Simulation summary

Compound & Space group & System & Method & Remark & Surface formation energy [J/m²] \\
\hline
tetragonal Nb₃ZrC₂N₂ (110) surface & P4/mmm & 8.9 Å thick & DFT-r2SCAN & - & 1.4 \\
orthorhombic Ga₂IrO₆ (100) surface & Pnnm & 9.0 Å thick & HSEsol+SOC & doubtful: it includes the strain energy of another functional's geometry & 0.8 \\
Ga2Al2NP3 & R3m & (11-20) surface, 9.2 Å film & DFT-r2SCAN & - & 0.5 \\
tetragonal Bi₂PdLa (100) surface & P4/nmm & 9.3 Å thick & DFT-HSE06 & doubtful: it includes the strain energy of another functional's geometry & 0.7 \\
orthorhombic Co₆Ti₅Sc (001) surface & Immm & 6.3 Å thick & PET-OMat-S (machine-learned potential) & - & 2.0 \\
monoclinic BiTl₅Se₄ (100) surface & C2/m & 8.4 Å thick & DFT-PBEsol & - & 0.1 \\
orthorhombic Pd₂Mo (100) surface & Cmcm & 4.1 Å thick & EAM (force field) & - & 1.5 \\
rhombohedral AgPt₃ (112̄0) surface & R3̄m & 5.5 Å thick & EAM (force field) & - & 2.1 \\